formula	symmetry	theory	remark	ω_max(Γ) [cm^-1]
ScRh₂Si₂	I4/mmm, No. 139	GGA-PBEsol	without LO-TO splitting	522
LaY4Se5	R-3m	GGA-PBEsol	without LO-TO splitting	209
MgYAuAg	F4̄3m, No. 216	GGA-PBEsol	without LO-TO splitting	213
K₂VCl₃F	Immm, No. 71	GGA-PBEsol	not the ground state; without LO-TO splitting	400
Zr2NbAu	P4/mmm	GGA-PBEsol	without LO-TO splitting	205
Y₄Pd₂Ag	R3̄m, No. 166	PET-OMat-S (machine-learned potential)	without LO-TO splitting	161
Sc₆Te₂Se	C2/m, No. 12	PET-MAD-S 1.6 (machine-learned potential)	without LO-TO splitting	286
AgIn₄	I4/mmm, No. 139	GGA-PBEsol	without LO-TO splitting	115
V₄AlC₂P	P6̄m2, No. 187	GGA-PBEsol	without LO-TO splitting	689
Mg₂HgZnS₄	I4̄2m, No. 121	PET-OMat-S+D3(BJ) (machine-learned potential)	without LO-TO splitting	357
CuGeAsS	R3m, No. 160	GGA-PBEsol	without LO-TO splitting	364
MnFeCoPd	P4mm, No. 99	r²SCAN	doubtful: it relaxed to a cell whose proportions differ from the given one's by over 8%; without LO-TO splitting	264
SnZn₂Sb₂	I4cm, No. 108	PET-MAD-S 1.6 (machine-learned potential)	without LO-TO splitting	209
Sc₄TiSb₅	I4/mmm, No. 139	PET-OMat-S (machine-learned potential)	without LO-TO splitting	220
NbNi₂Al₃	P4/mmm, No. 123	PET-OMat-S (machine-learned potential)	without LO-TO splitting	346
IrZn2Ge	P63/mmc	GGA-PBEsol	without LO-TO splitting	274